Calculated properties

Q: What does rev-vdW-DF2 give for Al(C2H5)3 adsorbed on Al/Sc-terminated Al3Sc(111) precovered with 3.4 N(CH3)2 per nm² (1.16 nm² cell)?
A: The Al-C bond length of the adsorbed species is 1.98 Å and the r(C–C) within the adsorbate is 1.54 Å.